Calculated properties

Task: estimate the r2SCAN+U result for lithium chromium titanate (Imma) (element: Li).
Answer: average binding energy of the Li atoms 4.76 eV per atom, average potential vs. Li metal for complete Li removal 4.76 V, ΔV/V0 on Li insertion (V0 = volume of the Li-free host) 2.7 %, energy above competing phases after complete Li removal 219 meV per atom and average voltage for complete lithium deintercalation 4.76 V